1. cubic Dy₂O₃, magnesium-for-dysprosium substitution, substitutional site 8a, coordination number 6 with O ligands, mean bond length at the site 2.28 Å: r²SCAN number of unpaired non-4f electrons (q = +3) 0.0